First-principles data

Task: estimate the DFT-PBEsol result for YTi2Rh2 [I4/mmm].
Answer: magnetic moment 0.00 μB per atom